bare C54-phase TiSi₂(001), surface Ti atom (bonded to H and 8 Si; level with the adsorbate-free surface's top heavy atom) beside intact adsorbed SiH(NMe2)3, coverage 0.64 per nm² by r2SCAN+rVV10 (remark: the thin slab distorts; the surface is metastable, as it has a lower form) → length of the Ti–H bond 2.02 Å, d_min(Ti–Si) 2.54 Å, maximum Ti–Si bond length 2.86 Å